Calculated properties

HSE06 run on O vacancy with added NH near the interface of SiO2 on the polar faces of 4H-SiC, 0.7 Å into the amorphous SiO2 from interface 2, the C face, (000-1), of 4H-SiC against SiO2 (remark: one site in one model) finished: total spin moment in charge state 0 = 0.00 Bohr magnetons
HSE06 run on N dangling bond (backed by two Si) with S in place of the N near the interface of SiO2 on Si3N4, 4.4 Å into the amorphous Si3N4 from interface 1 (remark: one site in one model) finished: total spin moment in charge state +2 = 0.00 Bohr magnetons, length of the shortest bond formed by the S atom, with N, charge state +2 = 1.868 Å, q_IAO(S), charge state +2 = -0.07 e
HSE06 run on O vacancy decorated with NH near the interface of amorphous HfO2 on amorphous Al2O3, 0.1 Å into the amorphous Al2O3 from interface 1 (remark: one site in one model) finished: total spin moment in charge state +1 = 1 Bohr magnetons, max. Hirshfeld spin per atom (N, q = +1) = 0.77 Bohr magnetons
HSE06 run on interstitial H near the interface of Al2SiO5 on GaN(0001), 5.1 Å into the GaN from interface 2, the N face, (000-1), of GaN against Al2SiO5, bonded to 1 N at charge +1, bonded to 3 Ga at charge -1 (remark: one site in one model) finished: total spin moment in charge state -1 = 0.00 Bohr magnetons, length of the shortest bond formed by the H atom, with Ga, charge state -1 = 1.787 Å, q_IAO(H), charge state -1 = -0.24 e
HSE06 run on a Ga dangling bond (backed by two As and one O) with Ge in place of the Ga near the interface of Al2O3 on Ga-terminated GaAs(001), 0.7 Å into the GaAs from interface 1, the upper cation-terminated (001) face of GaAs against Al2O3 (remark: one site in one model) finished: total spin moment in charge state +1 = 1 Bohr magnetons, length of the shortest bond formed by the Ge atom, with O, charge state +1 = 1.860 Å, q_IAO(Ge), charge state +1 = 0.56 e, max. Hirshfeld spin per atom (Ge, q = +1) = 0.43 Bohr magnetons
HSE06 run on nitrogen substituting for oxygen near the interface of amorphous HfO2 on amorphous InGa3Zn2O8, 1.9 Å into the amorphous HfO2 from interface 1, at a site bonded to 3 Hf + 1 Zn (remark: one site in one model) finished: total spin moment in charge state +5 = 0.00 Bohr magnetons, length of the shortest bond formed by the N atom, with O, charge state +5 = 1.221 Å, q_IAO(N), charge state +5 = 0.35 e
HSE06 run on interstitial O near the interface of orthorhombic Hf0.5Zr0.5O2(100) on amorphous SiO2, 1.0 Å into the amorphous SiO2 from interface 2, bonded to 1 O at charge +2, bonded to 1 Hf + 1 Si at charge -2 (remark: one site in one model; the defect moves or rebonds away from this site; its depth differs with its charge) finished: total spin moment in charge state -1 = 1 Bohr magnetons, length of the shortest bond formed by the O atom, with Si, charge state -1 = 1.569 Å, q_IAO(O), charge state -1 = -0.87 e, max. Hirshfeld spin per atom (O, q = -1) = 0.50 Bohr magnetons
HSE06 run on interstitial N atom in the vicinity of the a-SiO2/a-InGaZnO4 interface, 1.8 Å into the amorphous InGaZnO4 from interface 2, bonded to 1 Ga + 2 O at charge +3, bonded to 1 In + 1 O + 1 Si + 1 Zn at charge -1 (remark: one site in one model) finished: total spin moment in charge state +2 = 1 Bohr magnetons, length of the shortest bond formed by the N atom, with O, charge state +2 = 1.302 Å, q_IAO(N), charge state +2 = 0.01 e, max. Hirshfeld spin per atom (N, q = +2) = 0.56 Bohr magnetons